Calculated properties

fluorite-type In$_2$Pt, Sb$_{Pt}$, on 1 of 8 sublattice sites by DFT (PBEsol) → near-Fermi-level density of states (DOS, window half-width ≈ 0.4 eV) 0.346 states/eV per atom
Au$_4$Mg$_2$Ni in I4/mmm, Li$_{Ni}$, on 1 of 4 sublattice sites by DFT (r2SCAN) → near-Fermi-level density of states (DOS, window half-width ≈ 0.4 eV) 0.320 states/eV per atom
Be2Pb2PAs3 in C2 by DFT (PBEsol) → near-Fermi-level density of states (DOS, window half-width ≈ 0.4 eV) 0.098 states/eV per atom
Rh$_2$SnY in P6$_3$/mmc by DFT (PBEsol) → near-Fermi-level density of states (DOS, window half-width ≈ 0.4 eV) 0.752 states/eV per atom
Au$_2$Pd$_3$Sr in P6/mmm, Vac$_{Sr}^{0}$, 36-atom supercell by DFT (r2SCAN) → near-Fermi-level density of states (DOS, window half-width ≈ 0.4 eV) 0.609 states/eV per atom
O$_6$ScTi$_2$V in R3, Ti$_{Sc}^{0}$, 40-atom supercell by DFT (LDA) (remark: doubtful) → near-Fermi-level density of states (DOS, window half-width ≈ 0.4 eV) 0.451 states/eV per atom, spin polarisation in the vicinity of the Fermi level -14.54 %, total magnetization of the cell 6.944 Bohr magnetons, maximum spin magnetic moment on a single atom 2.312 Bohr magnetons
Ga$_2$NTi$_6$ in P4/mmm by HISS → near-Fermi-level density of states (DOS, window half-width ≈ 0.4 eV) 0.672 states/eV per atom
hexagonal Sb2Te in P-3m1 by r2SCAN-L → near-Fermi-level density of states (DOS, window half-width ≈ 0.4 eV) 0.168 states/eV per atom